{"formula": "AlCl3 adsorbate on the (0001) surface of α-quartz SiO2 with a geminal silanol coverage of 9.7 per nm²", "case": "adsorbed without dissociation, 0.70/nm²", "xc": "RPA@PBEsol//r²SCAN+rVV10", "remark": "not checked against measurements; counts from the monomer, though the vapour can be largely dimers", "adsorption energy, defined as E(adsorbate/surface) − E(surface) − E(free adsorbate) [eV]": -1.44}
{"formula": "one Ta atom on substrate-free monolayer 1H-WS2 with a W-centred vacancy including three of its first-shell S atoms (cut from the top face)", "xc": "RPBE on r²SCAN+rVV10 geometries", "remark": "not checked against measurements; leaving the opening costs more; this method shows no barrier at that structure", "penetration barrier from above, relative to the landing site [eV]": -0.02}
{"formula": "cubic GaAs", "case": "defect pair of boron at the gallium position and a hydrogen interstitial defect, charge -1, atom: B with 1 H at 1.20 Å and 3 As at 2.13 Å, part of the defect", "xc": "r²SCAN ΔSCF", "remark": "such values missed their lab check, which had only other elements; one k-point can split like atoms by about 0.3 eV", "B 1s core-level binding energy shift relative to substitutional B on the Ga site in charge state 0 [eV]": -1.23, "initial-state contribution to the B 1s core-level shift relative to substitutional B on the Ga site in charge state 0 [eV]": -1.45, "final-state component of the B 1s CLS (vs. B_Ga with q = 0) [eV]": 0.22}
{"formula": "gas-phase dissociative ionization e⁻ + Cu(nacnac)(CO) → Cu(CO) + nacnac⁺ (rearranged) + 2 e⁻", "case": "nacnac: N,N'-dimethyl-2,4-pentanediiminato", "xc": "PBE0-D3(BJ)//ωB97X-D3(BJ)", "remark": "not checked against measurements", "thermochemical threshold Eth(0 K) [eV]": 8.64}
{"formula": "reactant complex of the gas-phase reaction Hf(CH3)2Cp2 + Si(OH)(CH3)(OSiH3)2 → Hf(OSi(CH3)(OSiH3)2)(CH3)Cp2 + CH4", "case": "singlet; second reactant: a molecular model of a silanol beside a methyl; surface modeled: a low-k organosilicate", "xc": "PW6B95-D3(BJ)//ωB97X-D3(BJ)", "remark": "not checked against measurements", "relative enthalpy ΔH at 298 K (isolated reactants taken as zero) [kJ mol⁻¹]": -32.3}
{"formula": "layer of Ti adatoms on the Si-terminated C49-TiSi2(021) surface (a < c < b setting)", "case": "lateral cell area: 1.36 nm²", "xc": "r²SCAN+rVV10//rev-vdW-DF2", "remark": "not checked against measurements; lies above a mixture of thinner and denser layers in rev-vdW-DF2; may include the slab's own magnetism", "average formation energy per adsorbate at a coverage of 8.8 nm⁻², relative to bulk Ti [eV]": -0.14}
{"formula": "amorphous Si3N4 with 4.3 NH2 and 4.3 NH per nm²", "case": "reaction [C6H4N3]* + HfCp(NMe2)3 → NMe2* + [C6H4N3]Hf(C5H5)(NMe2)2 (HfCp(NMe2)3 = (cyclopentadienyl)tris(dimethylamido)hafnium) at a full inhibitor layer of benzotriazole (bound by benzotriazole + NH2* → C6H4N3* + NH3; 3.4 per nm²), 1.16 nm² cell, gas at 10 Pa", "xc": "transition-state theory on ωB97M-V//r²SCAN+rVV10", "remark": "not checked against measurements; from a constrained structure, not a true saddle; its edge-sharing tetrahedra may be unusually reactive; one patch of a glass that a learned potential made; the slab has a lower form; with estimated vibrations", "Arrhenius activation energy of the surface reaction starting from the adsorbed state at 250 °C [eV]": 4.89, "common logarithm of the forward reaction rate coefficient (per second, from the adsorbed state) at 250 °C": -36.1, "log10 of the reactive uptake coefficient at 250 °C": -48.0}
{"formula": "an interstitial O2 molecule in amorphous InGaZnO4 of low density (5.53 g/cm³)", "case": "at a site beside a void where it rests at charge 0 as a triplet O2 molecule, with O bonded to no metal, and O bonded to Zn at 2.38 Å", "xc": "DD-PBE0", "remark": "a learned potential made the glass; not checked against measurements, and a related check on crystals missed; one site in one model", "defect correlation energy U_eff [eV]": 0.41}
{"formula": "a 2-atom Nb cluster on monolayer MoS2", "case": "unreacted with the surface", "xc": "HSE06+D3(BJ)//r²SCAN+rVV10", "remark": "the same calculation in r2SCAN+rVV10 missed its lab check; the heaped form may be barely stable, or a saddle", "energy of the heaped or upright form less the flat-lying form [eV]": 2.02}
{"formula": "amorphous HfO2 with 6.7 OH per nm²", "case": "acetylacetone (enol) adsorbed, 1.19 nm² cell", "xc": "transition-state theory on HSE06-D3(BJ)//r²SCAN+rVV10", "remark": "not checked against measurements; one patch of a glass that a learned potential made", "Arrhenius parameter Ea of molecular desorption at 250 °C [eV]": 1.33, "log10[k_des,mol (s⁻¹)] at 150 °C": 2.2, "log10[k_des,mol (s⁻¹)] at 250 °C": 5.2, "log10[k_des,mol (s⁻¹)] at 350 °C": 7.2, "log10[k_des,mol (s⁻¹)] at 450 °C": 8.7}
{"formula": "the reaction NiCp(NO)* → Ni(cyclo[CCHCHCHCH])(NO)* + H* on Ni/Si-terminated NiSi(111)", "xc": "optB88-vdW//rev-vdW-DF2", "remark": "the same calculation in rev-vdW-DF2 missed its lab check", "activation barrier relative to the adsorbed reactant [eV]": 1.76, "transition-state energy referenced to the vapour-phase reactant [eV]": -1.10}
{"formula": "MeSH adsorbed on Si(100)-(2×1), with one Cl on each dimer atom", "case": "adsorbed without dissociation, 0.85/nm²", "xc": "r²SCAN+rVV10 in VASP", "remark": "not checked against measurements", "adsorption energy, defined as E(adsorbate/surface) − E(surface) − E(free adsorbate) [eV]": -0.24}
{"formula": "elementary step CF2CO* + * → CFCO* + F* on Ru(0001)", "xc": "r²SCAN+rVV10//rev-vdW-DF2", "remark": "not checked against measurements", "ΔEr (each adsorbed species calculated separately) [eV]": -0.80}
{"formula": "3C-SiC (F-43m) with B on 6.25% of the Si sites (3.0×10²¹ cm⁻³)", "case": "periodic array of neutral dopants, at the undoped r2SCAN lattice, no spin-orbit coupling", "xc": "r2SCAN meta-GGA", "remark": "not checked against measurements", "free-hole density normalized to the dopant density (p/N_dop)": 1}
{"formula": "PdAl", "sg": "P2_13", "case": "native palladium interstitial", "xc": "RPBE + transition-state theory with r²SCAN vibrations", "remark": "the same calculation in r2SCAN missed its lab check on diffusion in compounds", "log₁₀ of the defect's own diffusivity (cm²/s, not multiplied by defect concentration) at 300 °C": -8.0}
{"formula": "Ir(acac)(CO)2 adsorbed on Ir(111) precovered with 1.2 acac per nm²", "case": "1.61 nm² cell, acac: acetylacetonate", "xc": "rev-vdW-DF2", "remark": "this method missed its lab check on clean surfaces", "energy of adsorption (negative = exothermic) [eV]": -2.75, "change in adsorption energy relative to the clean surface (positive = weaker binding) [eV]": 0.24}